Calculated properties

Task: estimate the HSEsol result for AuTePSe [R3m].
Answer: computed direct gap E_g,dir 0.302 eV

Q: What does HSE12 give for C4H6N2Te3 [P2_1/c, #14]?
A: The computed direct gap E_g,dir is 2.633 eV and the direction-averaged hole mass m_h (harmonic mean) is 1.590 mₑ.

In the lab, SrO (NaCl structure, Fm-3m) at ambient pressure shows a smallest direct gap of 5.79 eV (2 K, at X).
Q: What does r²SCANh give for B2 strontium monoxide (at 5 GPa)?
A: The computed direct gap E_g,dir is 4.118 eV.

Task: estimate the DFT-PBEsol result for Pb4Zr3O10 [I4/mmm, #139] (at the lattice parameters of Ba4Zr3O10).
Answer: computed direct gap E_g,dir 2.067 eV

Task: estimate the GLLB-SC result for CaP4 [P2_1/c, #14].
Answer: computed direct gap E_g,dir 1.758 eV

Q: What does hybrid DFT (HSE06) give for YScC3N6 [Cm, #8]?
A: The computed direct gap E_g,dir is 3.484 eV and the median of the energy distribution of optical transitions is 7.835 eV.

Q: What does hybrid DFT (HSE06) give for Zn7S5SeTe [R3m, #160] (under uniaxial strain of +1.5% in the [0001] direction)?
A: The computed direct gap E_g,dir is 1.066 eV, the energy relative to the unstrained structure is 1.675 meV atom⁻¹ and the stress along the uniaxial loading direction (positive for tension) is 1.663 GPa.

Task: estimate the HSE06@PBE result for RbTe [Pbam, #55] (ε = +2.4% along [100], all other strain components zero).
Answer: computed direct gap E_g,dir 1.698 eV

Task: estimate the r²SCAN+D3(BJ) result for C4H3Cl2NS [P2_1/c, #14].
Answer: computed direct gap E_g,dir 3.395 eV

Task: estimate the hybrid DFT (HSE06) result for BiAgSeTe [R-3m].
Answer: computed direct gap E_g,dir 1.122 eV

Q: What does hybrid DFT (HSE06) give for Cd3Mg3S2Se4 [P3m1, #156]?
A: The computed direct gap E_g,dir is 2.262 eV and the direction-averaged hole mass m_h (harmonic mean) is 0.519 mₑ.

Task: estimate the SCAN0 result for AgAu2PSe4 [I-42m, #121].
Answer: computed direct gap E_g,dir 1.181 eV

Q: What does hybrid DFT (HSE06) give for vacancy-ordered double perovskite cesium hexabromotellurate(IV)?
A: The computed direct gap E_g,dir is 2.880 eV.

Task: estimate the hybrid DFT (HSE06) result for HgAl4Sb4Te [R3m].
Answer: computed direct gap E_g,dir 1.637 eV

Task: estimate the r²SCAN0 result for CsRbPtH4 [I-4m2] (+2% uniaxial strain along [100], other dimensions held).
Answer: computed direct gap E_g,dir 4.577 eV

As measured, La2O3 (C-form, Ia-3) has an optical gap of 5.6 eV (film, onset of strong absorption, UV absorption edge).
Task: estimate the hybrid DFT (HSE06) result for hexagonal lanthanum(III) oxide (under +3.6% shear between [0001] and [1-100]).
Answer: computed direct gap E_g,dir 5.430 eV, energy relative to the unstrained structure 4.307 meV atom⁻¹ and shear stress σ_s 2.340 GPa